Computed values

Ti3RhPt2 (space group P4/mmm) | PBEsol+SOC | electronic DOS in a window of about ±0.2 eV centered on the Fermi energy 1.086 states/eV per atom
MgZnPb2As4 (space group I-4), on the lattice of MgZnSn2As4 | WC | computed Eg 0.00 eV
Ru2NiAl3 (space group P-3m1) | HSE12s | computed Eg 0.00 eV
Ti4TaCo3 (space group P4/mmm), uniaxially strained by -0.8% along [110] | r²SCAN | mean transverse strain ε_trans 0.312 %